First-principles data

crystal & space group & system & method & remark & result \\
\hline
CoLaZn & No. 189 & (10$\bar{1}$0) surface plane, 6.1 Å film & GGA-PBEsol & doubtful & near-Fermi-level density of states (DOS, window half-width ≈ 0.2 eV) 0.702 states/eV per atom \\
CuGd$_3$O$_6$ & No. 2 & (110) surface plane, 5.9 Å film & HSE06 & - & valence band maximum below the vacuum level 6.42 eV \\